1. SiClF$_2$* decomposition to SiClF* + F* on the Si termination of C49-TiSi$_2$(021) in the a < c < b cell setting: r2SCAN+rVV10//rev-vdW-DF2 (remark: the same calculation in rev-vdW-DF2 missed its lab check) activation energy (E$_a$) relative to the adsorbed reactant state 0.81 eV